Simulation summary

compound; space group; case; theory; remark; result
Ce-doped InGaZnO4 (R3m, 25% of Ga sites substituted, 3.1×10²¹ cm⁻³); -; layered Ga/Zn ordering, periodically repeated neutral impurities, r2SCAN lattice of the pure host crystal, spin-orbit coupling not included; r2SCAN; "not checked against measurements; its carriers are neither clearly free nor bound"; "mean energy of the second-lowest majority-spin Ce f level in the conduction band (above the valence band edge) 3.65 eV; bottom of the second-lowest majority-spin Ce f level in the conduction band (above the valence band edge) 3.00 eV; top of the second-lowest majority-spin Ce f level in the conduction band (above the valence band edge) 4.33 eV; filling of the second-lowest majority-spin Ce f level in the conduction band 0.0 %; share on Ce of the second-lowest majority-spin Ce f level in the conduction band 92 %"
NH2-terminated α-cristobalite SiO2(101) (4.9 NH2/nm²); -; band of the symmetric N-H stretch of hydrogen-bonded NH2 bonded to Si (one mode per cell) at the reacting site after the step N-H* + Hf(NEtMe)4 → N-Hf(NEtMe)3* + HNEtMe, cell area 1.6 nm²; r2SCAN+rVV10; "one of several forms of this termination; the product may have lower forms"; "mean length of the bonds involved in the stretch 1.014 angstrom; Cartesian spring constant between the bonded atoms along the internuclear axis 40.3 eV/Å²; H···N hydrogen-bond length 2.16 angstrom"
the gas-phase dissociative ionization e⁻ + GeF4(OH2) → GeF3(OH2) + F⁺ + 2 e⁻; -; -; B2GP-PLYP-D3(BJ)//ωB97X-D3(BJ); not checked against measurements; thermodynamic threshold energy at 0 K 22.58 eV
dissociation of gaseous Mn(OAc)2 into Mn(OAc) and OAc; -; -; r2SCAN-D4//ωB97X-D3(BJ); not checked against measurements; bond strength (BDE, 0 K) 4.44 eV
(Sc,Nb)-codoped HfO2 in the non-polar Pbcn phase, with Sc on 3.12% and Nb on 3.12% of cation sites; -; stress-free, Hf30ScNbO64 SQS supercell, one configuration; r2SCAN+rVV10; not checked against measurements; total energy difference with respect to the polar Pca2_1 polymorph 60.6 meV per formula unit
polar orthorhombic ZrO2 (space group 29) with cation-site Ca at 3.12% and compensating O vacancies on 1.56% of the O sublattice; -; single-domain (111) epitaxial film at +3% in-plane biaxial strain, single Zr31CaO63 SQS, 1 ∥ long axis, 3 ∥ polarization defined relative to the fluorite phase; r2SCAN; "not checked against measurements; the polar phase is strongly distorted"; "stiffness coefficient C11 188 GPa; stiffness coefficient C22 340 GPa; stiffness coefficient C33 353 GPa; stiffness coefficient C23 101 GPa; stiffness coefficient C13 41 GPa; stiffness coefficient C12 58 GPa"
splitting of chemisorbed CH2CCHCHCHCHCHCH into adsorbed CHCHCHCHCHCHCCH and a hydrogen adatom on Al-terminated θ-CuAl2(001); -; -; rev-vdW-DF2; -; "carbon-hydrogen distance in the activated complex (bond being broken) 1.65 angstrom; transition-state imaginary-mode wavenumber with immobile slab atoms, sign dropped 708 cm-1; ZPE correction to the forward barrier -0.20 eV"
bare Co(0001); -; "O atom (in OH; bonded to H, and to 3 Co of the surface; one of 2 alike) of reacted H2O2 (split into 2 × OH (on Co)), coverage 1.19 per nm²"; r2SCAN+rVV10; other products may be lower; "length of the O–H bond 0.96 angstrom; shortest O(adsorbate)–Co(surface) bond length 1.95 angstrom; largest O(adsorbate)–Co(surface) bond distance 2.03 angstrom; height h above the top non-H atom of the adsorbate-free slab 1.4 angstrom"
low-density a-InGaZnO4 (ρ = 4.75 g/cm³); -; "O atom (bonded to 1 In, 1 Ga and 1 Zn; to 1 In, 1 Ga and 2 Zn without the defect; 1.73 Å from the defect) at interstitial H (charge -1; as a hydroxyl; nearest metals Zn at 2.4 Å, Zn at 2.4 Å, Zn at 2.5 Å, Zn at 2.5 Å and Ga at 2.6 Å)"; r2SCAN; "not checked against measurements; a learned potential made the glass; it may ionize in a larger cell; metals trap two of the electrons, and in HSE06 such forms are almost never as stable as charge +1; without the cell's charged background, about 0.2 eV higher per unit of positive charge; with the core hole its sign may differ"; "ΔE_B(O 1s, initial state) with respect to the pristine-film O average -0.40 eV; initial-state chemical shift of the O 1s XPS binding energy from the same atom's defect-free value -0.99 eV"
a-HfO2 with an OH site density of 6.7 sites/nm²; -; "reaction O-[C6H11]* + HfCp(NMe2)3 → O-Hf(C5H5)(NMe2)2* + [C6H11]NMe2 (HfCp(NMe2)3 = (cyclopentadienyl)tris(dimethylamido)hafnium) at a full inhibitor layer of 3-hexyne (bound by hexyne + H* → C6H11*; 2.5 per nm²), 1.19 nm² supercell"; HSE06-D3(BJ)//r2SCAN+rVV10; "not checked against measurements; one patch of a glass that a learned potential made; the separated products may be too high"; ΔE_r for non-interacting reactants going to non-interacting products -0.23 eV
4H-silicon carbide; -; C-site O next to interstitial O, 4H polytype, charge 0, C1 but nearly Cs symmetry, local vibrational mode: the highest of 3, an asymmetric Si-O-Si stretch; r2SCAN; -; "fraction of the mode's kinetic energy on the other of the two defect O atoms 0.76; fraction of the mode's kinetic energy on a Si atom 1.61 Å from the defect's O atom 0.09; fraction of the mode's kinetic energy on a Si atom 1.62 Å from the defect's O atom 0.08; vibration angle from the c-axis for the other defect O atom 90 deg"
gas-phase dissociation AlH(NEtMe)⁻ → AlH + NEtMe⁻; -; -; ωB97M-V//ωB97X-D3(BJ); not checked against measurements; ΔE of dissociation at 0 K 2.85 eV
the reaction cyclo[CH(SiI2)CHCHCHCH]* → (Cp)* + SiI2* on Ni-terminated δ-Ni2Si(100) (axes b < a < c); -; -; harmonic transition-state theory on RPBE//rev-vdW-DF2; -; "log10 of the rate constant of the forward reaction in s⁻¹ at 200 °C 0.6; log10 of the rate constant of the forward reaction in s⁻¹ at 300 °C 3.0; log10 of the rate constant of the forward reaction in s⁻¹ at 400 °C 4.7"
the aqueous cleavage of the Hf-O bond of Hf(OH)3-OSi(OH)3 (a cluster model of a silicate of Hf) by HF2⁻; -; 3 further explicit waters, etchant at 1 mol/L, a path on which the metal first binds the new group; PBE0-D3(BJ)/SMD//B3LYP-D4; "this method missed its lab check; includes the metal's uptake of water; the metal may hold too few waters; forms with a further bridge, which can be much lower, were left out"; "free energy of intermediate 3 with respect to the isolated reactants at 25 °C (bond not yet cleaved, metal bearing a new group other than water) -75.5 kJ/mol; free energy of the product complex with respect to the isolated reactants at 25 °C -81.8 kJ/mol"
aqueous conversion of [In(NO3)(OH)(H2O)4]⁺ (octahedral, singlet, ligand bound by 1 O) to [In(NO3)(OH)(H2O)5]⁺ (pentagonal bipyramidal, singlet, ligand bound by 1 O); -; "balanced by liquid water; ligand, in any protonation state: nitrate"; LC-ωPBE-D3(BJ)/SMD//B3LYP-D4 with no outer waters; not checked against measurements; standard free energy change ΔG° at 25 °C 27.4 kJ/mol
Si–Cl bond-breaking reaction of SiH(SiH3)2–Cl, a cluster model for Si following halogen-based etching, with HF2⁻(aq); -; associative pathway, 3 additional explicit waters, etchant concentration 1 mol/L; ωB97M-V/C-PCM//B3LYP-D4; "this method missed its lab check; no saddle was found, so a constrained structure stands in for it"; "activation free energy ΔG‡ from the isolated reactants to TS1 at 25 °C (H transfer with formation of the Si-F bond) 32.7 kJ/mol; Gibbs free energy of TS2 (Si–Cl bond cleavage) relative to the separated reactants at 25 °C 7.7 kJ/mol"
fcc Rh(110) capped with a thin melt-quenched Rh2O3 layer; -; areal atomic density of layer 45 nm⁻², 2 samples averaged, 123 Å² periodic surface cell; PBEsol + Boltzmann transport; "the same calculation in r2SCAN missed its lab check; a learned potential made the layer"; "degree of diffuse electron scattering, 1 - p (0 when purely specular) 0.885; resistivity increase due to surface scattering times film thickness, per surface, for thick films, averaged over the direction of current flow 5.31 μΩ cm nm; resistivity size-effect coefficient per surface, Δρ × t, thick-film limit, transport along [1-10] 4.17 μΩ cm nm; resistivity size-effect coefficient per surface, Δρ × t, thick-film limit, transport along [001] 6.44 μΩ cm nm"
bare Si(001)-2×1; -; band of the wag of BH2 bonded to Ge (one mode per cell) at the reacting site after the step BH3(g) → BH2* + H* (at neighbouring atoms of two dimers in one row (bare Si and bare Ge)), cell area 2.4 nm²; r2SCAN+rVV10; "not checked against measurements; this method's intensities are noisy on Si and Ge, and weak ones by twofold or more; the product may have lower forms"; IR intensity per cell with the field normal to the surface 5.2 km/mol
Na on Ti's site in amorphous Ti42Si8N50; -; mean over sites; r2SCAN; "not checked against measurements; a learned potential made the glass; some hops differ from the host atom's; some hops don't start from their lowest state; sites were chosen for an easy hop of the host's atom"; E_b(solute–V_Ti), neighbouring pair, positive for attraction -0.40 eV
V_O defect in amorphous In-Ga-Zn oxide, In/Ga/Zn = 4/2/3; -; structure 2, 168 atoms per cell; HSE06; "a learned potential made the glass; not checked against measurements"; long-range diffusion barrier relative to the most stable site, q = +2 1.30 eV
GeSi; F-43m, cubic; Ge primary knock-on atom (PKA), 24.8 eV PKA bonded to 4 Si, 144-atom supercell, 0 K, recoil along [0.75 0.4 1], 54° from the direction to a bonded neighbor, impact parameter 1.3 Å relative to the Ge atom 3.7 Å ahead, single trajectory; r2SCAN molecular dynamics; -; "potential energy increase ΔU with respect to the ideal lattice after 59.01 fs 11.05 eV; potential energy increase ΔU with respect to the ideal lattice after 88.58 fs 14.18 eV; potential energy increase ΔU with respect to the ideal lattice after 132.72 fs 18.33 eV; potential energy increase ΔU with respect to the ideal lattice after 199.98 fs 17.76 eV; potential energy increase ΔU with respect to the ideal lattice after 295.57 fs 17.59 eV; potential energy increase ΔU with respect to the ideal lattice after 444.6 fs 14.49 eV"
missing O atom near the interface of noncrystalline Al2O3 with the β-Ga2O3(-201) surface; -; 5.0 Å into the amorphous Al2O3 from interface 1, total charge +1, reaction: H in the O vacancy → the vacancy + H on a nearby anion; r2SCAN + transition-state theory with a kT/h prefactor; "one path at one site in one model; not checked against measurements"; "decadic logarithm of the ZPVE-corrected rate constant of the reverse reaction in s⁻¹ at 125 °C 8.4; decadic logarithm of the ZPVE-corrected rate constant of the reverse reaction in s⁻¹ at 400 °C 10.5"
slab model of the monoclinic Hf0.5Zr0.5O2 (110) surface (P21/c, free-standing, 7 cation layers); -; alternating Hf/Zr atomic layers, clean surfaces; PBEsol on r2SCAN+rVV10 geometries; not checked against measurements; "surface energy σ (mean of both faces) 1.64 J m-2; E_rel (reference: bulk monoclinic P21/c) 557.7 meV per cation; E(parent bulk) − E(monoclinic P21/c bulk) 0.1 meV per cation; absolute value of the vacuum-level discontinuity across the film 0.14 eV"
thermal atomic layer deposition of rhodium on the Rh(111) surface from Rh(Me-amd)(CO)2 and NH3; -; doses: 10 Pa for 2 s then 100 Pa for 10 s, with 5 s purges, Me-amd: N,N'-dimethylacetamidinate; a mean-field microkinetic model on r2SCAN+rVV10//rev-vdW-DF2 (worse than guessing on published processes); "this model missed its lab check; the model has no sink for the precursor's carbon, so any that stays limits growth; the slab's lower magnetic state isn't used; no growth of Rh, with solid C favoured; that may be false, as this functional puts deposition too far uphill"; net growth per cycle of rhodium at a deposition temperature of 200 °C 0.00 atoms/nm²
HfO2:(In,Ta) in the polar Pca2₁ phase, on 12.5% and 12.5% of cation sites respectively; -; stress-free, one Hf24In4Ta4O64 SQS, most favourable unconstrained ferroelectric reversal path identified in a cell of 32 f.u.; r2SCAN; "not checked against measurements; the saddle is unconfirmed"; barrier height for polarization switching 27.5 meV per formula unit
the gas-phase reaction Te(SiMe3)2 + NH3 → Te(SiMe3)(NH2) + SiHMe3; -; -; ωB97M-V//PBE0-D3(BJ); "not checked against measurements; the barrier from the reactants' complex may be much higher"; "enthalpy of activation, ΔH‡, at T = 298 K for a single step, with separated reactants as the zero of enthalpy 319.2 kJ/mol; one-step Gibbs free energy barrier at 298 K and 1 bar relative to the separated reactants 357 kJ/mol; one-step Gibbs free energy barrier at 500 K and 1 bar relative to the separated reactants 385 kJ/mol; one-step Gibbs free energy barrier at 700 K and 1 bar relative to the separated reactants 413 kJ/mol"
tetragonal SnO2 (P42/mnm) doped with 5.7×10²⁰ cm⁻³ Mo (2.08% of the Sn sites); -; neutral dopants in a periodic supercell, undoped r2SCAN lattice parameters, without SOC; LAK on r2SCAN geometries; not checked against measurements; "magnetic moment per impurity atom 1.97 μ_B; local magnetic moment of Mo 1.68 μ_B; magnetic moment on the atoms neighboring Mo 0.02 μ_B"
defect of charge +2 consisting of holes self-trapped as a peroxide in an amorphous oxide of indium, gallium and zinc in the atomic ratio 1:3:6; -; localized within a few Å of an O site at the valence band maximum, originally coordinated by Ga, Zn and In at 1.86, 1.92 and 2.11 Å, respectively; DD-PBE0; "a learned potential made the glass; not checked against measurements, and a related check on crystals missed; a single hole may be bound too weakly; one site in one model; a lower form of another sort isn't counted"; effective correlation energy U_eff -0.30 eV
beta-gallium(III) oxide; C2/m, monoclinic; O-site N next to interstitial H, charge +1, spin 1/2, on the O site with 3 Ga at a mean 1.87 Å, about C1 symmetry, nucleus: Ga with 5 O at 1.95 to 2.11 Å and 1 N at 1.96 Å, 1.96 Å from the atom with the most spin; HSE06; "this charge is never the stable one; the isotropic part lacks core polarization"; "⁶⁹Ga isotropic hyperfine coupling -106 MHz; dipolar hyperfine coupling T(⁶⁹Ga) (A∥ = A_iso + 2T) 1.94 MHz"
reaction TiCpCl* → TiCl* + (Cp)* on Si-terminated C49-TiSi2(021) (axes a < c < b); -; -; harmonic transition-state theory on r2SCAN+rVV10//rev-vdW-DF2; "the same calculation in rev-vdW-DF2 missed its lab check on barriers; the surface itself rearranges; the barrier may be far too high, as the path may not begin at the reactant's lowest pose; DFT didn't follow the whole path"; "log10 of the rate constant of the forward reaction in s⁻¹ at 200 °C -1.1; log10 of the rate constant of the forward reaction in s⁻¹ at 300 °C 1.5; log10 of the rate constant of the forward reaction in s⁻¹ at 400 °C 3.4"
OH⁻ formation from gaseous AsO2(OH) by electron-induced ion-pair dissociation, leaving AsO2⁺; -; -; B2GP-PLYP-D3(BJ)//ωB97X-D3(BJ); not checked against measurements; thermodynamic threshold energy at 0 K 12.13 eV
Al substitution for Ni at the Σ11 (113)[1-10] symmetric tilt GB in fluorite NiSi2; -; A = 0.72 nm² per solute; r2SCAN; not checked against measurements; solute binding energy at the most stable site relative to a substitutional site in bulk NiSi2, negative if bound -0.52 eV